Calculations on intermetallic TiTaMg2 (space group P4/mmm) with SCAN+rVV10 yield a magnetic moment of 0.33 Bohr magnetons per atom.